r²SCAN run on Mo3C2Si in P6_3/mmc, substitutional Re impurity at the Mo site (ReMo) (6-fold site), substituted fraction x = 1/24 finished: substitutional energy = 1.60 eV
BEEF-vdW run on monoclinic Nb6C5 in C2/m, substitutional Bi impurity at the Nb site (BiNb) (site 2 of 2), substituted fraction x = 1/18 (remark: doubtful: it includes the strain energy of another functional's geometry) finished: substitutional energy = 6.74 eV
PET-OMat-S (machine-learned potential) run on Cd2SeTe in Cm, Zn substituting for Cd (site 3 of 4), 1 in 16 finished: substitutional energy = 0.01 eV
r²SCAN+SOC run on LaSc5Al4 in P4/mmm, Ba substituting for La, 1 in 4 (remark: doubtful: it includes the strain energy of another functional's geometry) finished: substitutional energy = 1.04 eV
r²SCAN run on La2ScInO6 in P2_1/c, substitutional Sn impurity at the In site (SnIn), substituted fraction x = 1/4 finished: substitutional energy = 2.04 eV
vdW-DF3-opt1 run on TaW3Mo4 in Pmmm, substitutional vanadium impurity at the W site (site 2 of 2), substituted fraction x = 1/12 finished: substitutional energy = -0.23 eV
GGA-PBEsol run on Y6BiP2Te3 in P-1, substitutional Zr impurity at the Y site (ZrY) (next to 1 Bi, 2 P and 3 Te), substituted fraction x = 1/18 finished: substitutional energy = 1.25 eV
HSE run on scheelite-type YVO4, substitutional Gd impurity at the Y site (Gd_Y), substituted fraction x = 1/4 finished: substitutional energy = 0.32 eV
BEEF-vdW run on Pd7ZnSb2As2 in C2/m, substitutional Al impurity at the Zn site (AlZn), substituted fraction x = 1/4 (remark: doubtful: it includes the strain energy of another functional's geometry) finished: substitutional energy = -1.20 eV
r²SCAN+rVV10 run on V2W in I4/mmm, substitutional Ti impurity at the vanadium site (Ti_V), substituted fraction x = 1/18 finished: substitutional energy = 0.34 eV
optB86b-vdW run on hexagonal ZnSe, substitutional Sn impurity at the Se site (SnSe), substituted fraction x = 1/18 (remark: doubtful: it includes the strain energy of another functional's geometry) finished: substitutional energy = 3.56 eV
OFR2 run on CaScCuSe3 in Cmcm, substitutional Pb impurity at the Cu site (PbCu), substituted fraction x = 1/6 (remark: doubtful: it includes the strain energy of another functional's geometry) finished: substitutional energy = 3.23 eV
optB88-vdW run on Sc8C3NS3 in R-3m, substitutional Hf impurity at the Sc site (HfSc) (6-fold site), substituted fraction x = 1/16 (remark: doubtful: it includes the strain energy of another functional's geometry) finished: substitutional energy = -0.13 eV
rSCAN run on Ti3Ni4 in R-3, substitutional Be impurity at the Ni site (BeNi) (14-fold site), substituted fraction x = 1/16 (remark: doubtful: it includes the strain energy of another functional's geometry) finished: substitutional energy = 0.42 eV
GGA-PBEsol run on TiIrZnGa in F-43m, substitutional Cd impurity at the Ga site (CdGa), substituted fraction x = 1/8 finished: substitutional energy = 1.04 eV
BEEF-vdW run on Ti6C5F in C2/m, substitutional N impurity at the C site (NC) (site 2 of 3), substituted fraction x = 1/20 (remark: doubtful: it includes the strain energy of another functional's geometry) finished: substitutional energy = -1.61 eV
GGA-PBEsol run on AgZn2GaSe4 in Pm, substitutional Ge impurity at the Ga site (GeGa), substituted fraction x = 1/4 finished: substitutional energy = 1.37 eV
DFT-LDA run on HfNi4Al3 in P4/mmm, substitutional Pb impurity at the Al site (PbAl) (site 3 of 3), substituted fraction x = 1/12 (remark: doubtful: it includes the strain energy of another functional's geometry) finished: substitutional energy = 2.47 eV
GGA-PBEsol run on CaMoSiO5 in C2/c, substitutional In impurity at the Si site (InSi), substituted fraction x = 1/4 finished: substitutional energy = 4.39 eV
r²SCAN run on cubic Laves phase TiCr2, substitutional Mo impurity at the Cr site (MoCr), substituted fraction x = 1/16 finished: substitutional energy = 0.05 eV
PET-MAD-S 1.6 (machine-learned potential) run on Ba2CuO3 in Immm, Sn substituting for Cu, 1 in 5 finished: substitutional energy = -0.22 eV
r²SCAN+D3(BJ) run on HfSSe in P1, substitutional P impurity at the Se site (PSe) (site 1 of 5), substituted fraction x = 1/10 finished: substitutional energy = 2.32 eV
r²SCAN run on In2Ga2S3Te3, substitutional P impurity at the S site (PS) (site 1 of 3) in a sheet, substituted fraction x = 1/6 finished: substitutional energy = 1.65 eV
optB88-vdW run on In5GaP2Sb4 in P1, substitutional Sn impurity at the In site (SnIn) (site 3 of 5), substituted fraction x = 1/10 (remark: doubtful: it includes the strain energy of another functional's geometry) finished: substitutional energy = 0.46 eV
HSE run on KSn2I5 in Fmmm, substitutional Al impurity at the Sn site (AlSn), substituted fraction x = 1/8 finished: substitutional energy = 0.65 eV
PET-OMat-S (machine-learned potential) run on RhAl3 in P42/mnm, Ga substituting for Al (2-fold site), 1 in 24 finished: substitutional energy = 0.15 eV
r²SCAN+rVV10 run on PbCd3SSe3 in Pmm2, substitutional Sn impurity at the Pb site (SnPb), substituted fraction x = 1/4 (remark: doubtful: it includes the strain energy of another functional's geometry) finished: substitutional energy = 0.56 eV
r²SCAN+D3(BJ) run on Zr2Sn3S5Se5 in P3m1, substitutional Br impurity at the Se site (BrSe) (site 5 of 5), substituted fraction x = 1/15 finished: substitutional energy = -0.34 eV
MS0 run on BaI2O6 in C2/c, substitutional K impurity at the Ba site (KBa), substituted fraction x = 1/4 (remark: doubtful: it includes the strain energy of another functional's geometry) finished: substitutional energy = 5.59 eV
r²SCAN+SOC run on Hf2Ta3VC6 in P3m1, substitutional Ti impurity at the Hf site (Ti_Hf) (site 2 of 2), substituted fraction x = 1/8 (remark: doubtful: it includes the strain energy of another functional's geometry) finished: substitutional energy = 0.11 eV
PET-OMat-S (machine-learned potential) run on CaMg2Au2 in I4/mmm, substitutional In impurity at the Mg site (InMg), substituted fraction x = 1/10 finished: substitutional energy = 0.20 eV
GGA-PBEsol run on NiB in C2/c, substitutional Al impurity at the B site (AlB), substituted fraction x = 1/16 finished: substitutional energy = 1.69 eV